hexagonal Zr4LiC2Bi (space group P-6m2); SOGGA; calculated band gap: 0.00 eV
monoclinic intermetallic Mo2RhNi8 (space group C2/m); HSE; calculated band gap: 0.00 eV